formula	symmetry	system	method	surface energy [J/m²]
L10 NiPt(101) surface	-	top layer NiPt, then NiPt	r2SCAN meta-GGA	1.77
Ta5Ni4P4	I4/m	(100) surface, ending in half a plane of Ta over P	r2SCAN meta-GGA	2.65
InSbS4	P2/m	(011) surface, ending in half a plane of Sb over 2 S	r²SCAN+rVV10	0.36
barium lutetium oxide (BaLu2O4)	No. 62	(100) surface, top layer half a plane of Ba, then O	r2SCAN meta-GGA	1.01
manganese nickel rhodium phosphide (Mn3Ni2RhP3)	No. 38	(010) surface, top layer Mn, then P	r2SCAN meta-GGA	1.51
C21H13CdNO4	P-1	(100) surface, ending in H (out of C2H) over 2 C (out of C2H) and C2OH	r²SCAN+rVV10	0.85
TiNiSi-type LaPtSn(001) surface	No. 62	top layer PtSn, then La	r2SCAN meta-GGA	1.16
niobium ruthenium boride (Nb2RuB2)	No. 128	(100) surface, top layer Nb, then Nb and 2 B	r2SCAN meta-GGA	3.19
SnSiO3(010) surface	No. 13	top layer Sn2O2 (out of Sn2O6), then 4 O (out of Sn2O6) and 2 Si	r2SCAN meta-GGA	0.54
yttrium gallium telluride (Y2GaTe)	No. 63	(101) surface, top layer Y2GaTe, then Y2GaTe	r²SCAN+rVV10	0.95
Sr-Rh-Ga compound SrRh2Ga2	No. 70	(111) surface, top layer Sr, then Ga	r2SCAN meta-GGA	1.09
Ge2TeSe	Pm	(010) surface, ending in half a plane of GeSe over GeTe	r²SCAN+rVV10	0.41